| compound | symmetry | theory | result |
|---|---|---|---|
| C₂₀H₂₀I₂N₈ | P1̄ | r2SCAN+rVV10 | minimum H–N interatomic distance 1.02 Å; minimum C–H interatomic distance 1.09 Å; NN C–C separation 1.22 Å; minimum C–N interatomic distance 1.32 Å; minimum C–I interatomic distance 2.01 Å |
| HfTaIr₂ | P4/mmm | r2SCAN | density of states at the Fermi level 0.68 per eV per atom |